Y₂Pt [Pnma, orthorhombic] was studied in vdW-DF3-opt1, where its mean density of states in a window of roughly ±0.4 eV centred on EF equals 0.932 states/eV per atom.
Within r²SCAN, BiSbSi₂O₇ [C2, monoclinic] (remark: doubtful: the cell and its end members may not have kept one structure) is found to have an enthalpy of mixing ΔH_mix from the C2/m end members Bi₂Si₂O₇ and Sb₂Si₂O₇ of -7.166 meV per atom.